According to PBEsol, MoCr (Pm-3m) has an electronic density of states near the Fermi level (within about 0.2 eV) of 0.648 states/eV per atom and a Fermi velocity averaged over the Fermi surface of 4.934 10⁵ m/s.
At the LDA level, SnAg5Se6 (010) (C2/m) (11.6 Å thick film) shows a work function φ of 5.2 eV.
At the r²SCAN+SOC level, InCu5 (Cmmm) shows a mean atomic volume of 13 Å3/atom.
According to HSE06, an antimony substitutional on bismuth (site 1 of 2) in Bi2MnGeS6 (R3) (site fraction 1/6) (remark: not the ground state) has a computed widest DOS gap near the Fermi level EF of 1.255 eV, a computed highest occupied to lowest unoccupied eigenvalue gap of 1.255 eV, a net spin magnetisation per cell of 15 μ_B and a largest single-site spin moment (m_max) of 4.515 μ_B.